Calculated properties

ZrIrSi [Pnma], (100) surface, 9.8 Å film by HSE06 hybrid DFT -> electron work function 4.89 eV
Pd1 Se4 Sn1 [C2/m, #12], 2D form, 1-layer by HSE06+D3 -> ionization potential (IP) 6.19 eV
Cr1 Ir1 Ni1, (010) surface slab, ca. 8 Å thick, in the ordered crystal's own setting by MS1 -> electron work function 5.22 eV
Al3 Ir2 Ni1 Y3 [P31m, #157], neutral Ir vacancy, 27-atom host supercell, chemical potentials taken from the elemental phases by HSE06 hybrid DFT (remark: doubtful: it includes the strain energy of another functional's geometry) -> defect formation enthalpy ΔH_f 1.94 eV
Sr2CuO3 [Immm], Bi substituting for Sr, 1 in 10 by DFT (PBEsol) -> energy of substitution 3.97 eV
Mg4IrPdGe2 [P-6m2] by TM -> E_f -0.45 eV/atom
HfS2 [R-3m], sheet, 1 layer by rVV10 -> EA 5.21 eV
RhNi4Cu15 [P4/mmm] by HSE06 hybrid DFT -> E_f 0.06 eV/atom
Sc2IrAl [Fm-3m], neutral Sc vacancy, 32-atom cell by r2SCAN meta-GGA -> average displacement of first-nearest-neighbor atoms away from the defect site -0.573 angstrom, maximum host-atom displacement Δr_max 1.051 angstrom
Ca1 In2 Sn1 Te4 [P2/m, #10] by r2SCAN meta-GGA -> lattice parameter along the a axis 7.726 angstrom, lattice parameter b 4.434 angstrom, lattice parameter c 7.808 angstrom
La1 Rh1 Sb2 [C2/m, #12], substitutional Pd on the Rh site, 1-in-8 replacement by SCAN+rVV10 (remark: doubtful: the cells may differ in a second way, such as a distortion that only some of them made, so their differences needn't come from the stated change) -> DOS near E_F (about ±0.4 eV) 0.588 states/eV per atom
Cl4 Cs2 F2 Ge1 [I4/mmm, #139], (100)-oriented surface, 14.0 Å thick layer by r2SCAN meta-GGA -> ionization potential (IP) 6.99 eV